Computed values

1. CuCrO4 (P-1, No. 2): r²SCAN+U+rVV10 average volume per atom 13.1 A^3/atom
2. YSc2Co12Ga3 (P6/mmm, No. 191): DFT (r2SCAN) largest atomic magnetic moment 1.77 μ_B, magnetization 0.00 T, absolute value of the spin polarization at EF 0.00 %, energy gain of the FM state over the most stable alternative spin configuration -17 meV per magnetic atom
3. SrLa2Ge2Si (Cmcm): DFT (r2SCAN) net magnetic moment μ 0.00 Bohr magnetons per atom
4. NiCoTaTe2 (Pnma): r²SCAN+rVV10 theoretical density 9.34 g/cm³, energy above the lowest-energy combination of other phases 39 meV atom⁻¹, cohesive energy 4.96 eV per atom, density of states at the Fermi level 0.42 per eV per atom
5. Ho2ScOsB8 (Pmc21, No. 26): DFT (r2SCAN) formation energy -0.71 eV per atom
6. AuC12F23 (P1, No. 1): hybrid DFT (HSE06) calculated minimum direct band gap 3.86 eV, calculated band gap in the presence of spin-orbit coupling 3.84 eV
7. OsSbP(1 0 0) slab (P21/c, No. 14): DFT (r2SCAN) work function 4.72 eV
8. Rb4NaSnWO3F9 (R3m): hybrid DFT (HSE06) calculated band-gap energy 5.07 eV
9. KAgMo3O10 (Pnma, No. 62): a learned potential, on slabs that it relaxed and DFT didn't Wulff-averaged surface energy from slabs optimized by a machine learning interatomic potential without DFT relaxation 0.34 J/m^2, relative area of the predominant {hkl} family on the equilibrium crystal shape (ECS), from MLIP-optimized slabs without DFT reoptimization 54 %, flatness of the equilibrium crystal shape from slabs relaxed with a machine-learning potential rather than DFT 1.08, equilibrium crystal shape (ECS) elongation from MLFF-relaxed slabs without DFT relaxation 1.82, equilibrium morphology sphericity (slabs optimised by ML potential, not by DFT) 0.87
10. ZrRh3Ge2 (P63/mmc, No. 194): DFT (r2SCAN) formation energy -0.81 eV per atom
11. Ta2Co3Ga (P63/mmc), (11-22) surface: DFT (r2SCAN) surface energy σ 2.61 J/m^2
12. YMgNiBi2 (R3m, No. 160): HSE06+D3 calculated band-gap energy 0.00 eV
13. HfTi2N3 (I4/mmm, No. 139): DFT (r2SCAN) formation energy -1.91 eV per atom
14. ordered BeSe0.5S0.5 (R3m, No. 160): hybrid DFT (HSE06) calculated band-gap energy 3.44 eV
15. ZnScGaO4 (P2/m, No. 10): hybrid DFT (HSE06) average volume per atom 11.3 A^3/atom
16. ScAg3Hg2(10-10) slab (P-62m, No. 189): DFT (r2SCAN) surface energy σ 0.99 J/m^2